Computed values

Calculations on [Pb(C₂H₄O₇P₂)(H₂O)]²⁻(aq) (pyramidal, with the ion at the apex, singlet, ligand bound by 3 phosphoryl O, protonated at alcohol O; ligand, in any protonation state: 1-hydroxyethane-1,1-diphosphonate) with B3LYP-D4/C-PCM with 12 explicit outer waters yield a mean Pb–O_phosphoryl distance of 2.498 Å, a mean lead–oxygen distance for inner-sphere water ligands of 2.505 Å, a number of hydrogen bonds donated to outer-sphere water molecules of 1 and a number of solute–outer water hydrogen bonds with the solute as acceptor of 10.